Calculated properties

Crystal & Space group & System & Theory & Remark & Result & observed \\
\hline
Au$_{3}$CuSn$_{4}$ & C2/m, #12 & - & GGA-PBEsol & - & formation enthalpy -0.18 eV per atom & - \\
TaNbC & P3m1, #156 & (11$\bar{2}$0) face, 6.3 Å thick film & PET-OMat-S (machine-learned potential) & - & surface energy 3.10 J/m2 & - \\
HfZrN2 & R-3m & (10-10) surface, 4.6 Å film & GGA-PBE & - & E$_{vac}$ − E$_{F}$ 3.41 eV & - \\
InBNP & P3m1 & - & PET-OMat-S (machine-learned potential) & - & volume per atom 14.1 A^3/atom & - \\
WZ indium(III) phosphide & - & (11$\bar{2}$0) face, 6.3 Å thick film & HSE06@PBE & - & IP 5.87 eV & InP (phase not stated): ionisation energy = 5.69 eV (photothreshold) \\
alpha-alane (AlH$_{3}$) & - & (11$\bar{2}$0) face, 9.0 Å thick film & revPBE+D3(BJ) & - & electron affinity χ 4.69 eV & - \\
HfTa$_{2}$C$_{3}$ & P$\bar{3}$m1, #164 & - & PET-MAD-S 1.6 (machine-learned potential) & - & volume per atom 11.5 A^3/atom & - \\
Hf2Zr2AuCu & C2/m & (100) surface, 16.9 Å film & GGA-PBEsol & - & density of states N(E) averaged over approximately E$_{F}$ ± 0.2 eV 1.125 states/eV per atom & - \\
skippenite (Bi$_{2}$Se$_{2}$Te) & - & 2D sheet, 2-layer-thick film & HSE06@PBE & - & electron affinity χ 4.59 eV & - \\
NiCuSi & F$\bar{4}$3m, #216 & - & GGA-PBEsol & - & density of states N(E) averaged over approximately E$_{F}$ ± 0.4 eV 0.473 states/eV per atom & - \\
rutile magnesium fluoride & - & - & HSEsol & - & calculated largest gap near E$_{F}$ 8.986 eV; calculated HOMO-LUMO gap 8.986 eV & optical gap = 11.8 eV (single crystal, approximate one-photon absorption edge) \\
Cu3AsSe4 & I-42m & Mn substituting for Cu (site 1 of 2), 1 in 12 & GGA-PBEsol & - & a 5.549 Å; lattice parameter c 11.05 Å; average distance from the dopant site to its 4 nearest neighbors 2.373 Å; atomic volume change ΔΩ/Ω$_{0}$ 0.961 % & - \\
B6P & R-3m & (0001) surface, 7.9 Å film & r2SCAN+D3(BJ) & doubtful: it includes the strain energy of another functional's geometry & surface energy 3.21 J/m2 & - \\
Ti2VN3 & I4/mmm & Fe substituting for V, 1 in 5 & r²SCAN & - & ΔE$_{sub}$ 1.23 eV & - \\
Ti2MoSi6 & C222 & - & MACE-MPA-0 (machine-learned potential) & - & volume per atom 13.8 A^3/atom & - \\
CMoN2Nb2 & P-6m2 & point defect In_Mo, sublattice concentration 1/4 & SCAN & doubtful: it includes the strain energy of another functional's geometry & ΔE$_{sub}$ 3.80 eV & - \\
AuCu & Pmmn, #59 & (100) face, 8.4 Å thick film & GGA-PBEsol & - & density of states N(E) averaged over approximately E$_{F}$ ± 0.2 eV 0.334 states/eV per atom & - \\
orthorhombic silicon phosphide & - & 2D sheet, 2-layer-thick film & HSE & doubtful: the result may have an error that comes from the set-up or the analysis & IP 5.99 eV & - \\
WMoSeTe3 & P3m1 & neutral Te vacancy (site 3 of 3), 24-atom cell, from the pure elements & rev-vdW-DF2 & - & defect formation energy 2.48 eV & - \\
BaSrNF & R3m, #160 & - & HSE06@PBE & - & calculated minimum direct band gap 2.682 eV & - \\
krutaite (copper diselenide) & - & substitutional sulfur on the selenium site, S doping level: 6.25% & PBE+D3(BJ) & - & density of states N(E) averaged over approximately E$_{F}$ ± 0.4 eV 0.578 states/eV per atom & - \\
GaAl$_{3}$B$_{2}$N$_{6}$ & Cm, #8 & substitutional lead on the aluminum site (site 3 of 3), substitution level 1/9 & DFT-LDA & - & net spin magnetization integrated over the cell 1 μB; largest on-site spin moment 0.344 μB & - \\
MnP-type molybdenum monoarsenide & - & (001) face, 6.4 Å thick film & GGA-PBEsol & - & calculated VBM–CBM gap 0.00 eV & - \\
GeCrTe$_{3}$ & - & 2D sheet & GGA-PBE & - & a 6.892 Å; average distance from each atom to its closest neighbor 2.612 Å; thickness between the outermost atoms 3.445 Å; Cr–neighbour distance averaged over the 6 closest atoms 2.772 Å & - \\
Nb$_{2}$SnS & Imm2, #44 & (010) face, 3.5 Å thick film & GGA-PBEsol & - & average distance from each atom to its closest neighbor 2.535 Å; geometric slab thickness excluding atomic radii 5.168 Å; minimum atomic pair distance r$_{min}$ 2.448 Å & - \\
NbMo$_{2}$WS$_{3}$Se$_{5}$ & Pm, #6 & - & PBE+D3(BJ) & - & NbW$_{3}$S$_{3}$Se$_{5}$–NbMo$_{3}$S$_{3}$Se$_{5}$ mixing energy (Pm endmembers as reference) -3.913 meV atom⁻¹ & - \\
YScAl$_{2}$O$_{6}$ & R3, #146 & - & DFT-LDA & - & Voigt–Reuss–Hill shear modulus 94.72 GPa; VRH-averaged elastic modulus E 245.1 GPa; elastic stiffness constant C$_{11}$ 364.1 GPa; elastic stiffness constant C$_{12}$ 163.0 GPa; elastic stiffness constant C$_{13}$ 123.6 GPa; elastic stiffness constant C$_{33}$ 267.5 GPa & - \\
Hf2ZrTiN4 & C2/m & - & PET-OMat-S (machine-learned potential) & - & Voigt–Reuss–Hill shear modulus 138.0 GPa; VRH-averaged elastic modulus E 348.0 GPa; polycrystalline Poisson's ratio ν (Hill average) 0.261; longitudinal sound velocity v$_{l}$ (polycrystalline) 6.500 km/s; aggregate shear-wave velocity V$_{S}$ 3.698 km/s; Debye temperature derived from elastic moduli 544.5 K & - \\
mercuric telluride (HgTe) & - & slab cut parallel to the (110) plane, thickness ~12 Å, S replacing the outermost Te atoms & HSE06@PBE & - & IP 5.56 eV & - \\
In$_{4}$GaAs$_{2}$Sb$_{3}$ & Cm, #8 & neutral indium vacancy (next to 1 As and 3 Sb), 30-atom supercell, referenced to the pure elements & DFT-LDA & doubtful: it includes the strain energy of another functional's geometry & defect formation energy 2.25 eV & - \\
cubic BaCl2 & Fm-3m & (111) surface, 8.5 Å film & PET-MAD-S 1.6 (machine-learned potential) & - & surface energy 0.23 J/m2 & - \\
rhenium ditelluride (ReTe$_{2}$) & Pa$\bar{3}$, #205 & (110) face, 9.2 Å thick film & GGA-PBE & - & E$_{vac}$ − E$_{F}$ 4.57 eV & - \\